Simulation summary

## TaMn3 (Fm-3m)
r2SCAN meta-GGA results
density: 9.63 g/cc
E_hull (compound itself excluded from the hull): 134 meV atom⁻¹
cohesive energy per atom: 4.34 eV/atom
electronic density of states at the Fermi level N(E_F): 0.79 per eV per atom

## Ba2TiVS6 (P-3m1), (02-21) surface
r2SCAN meta-GGA results
surface energy: 0.36 J/m²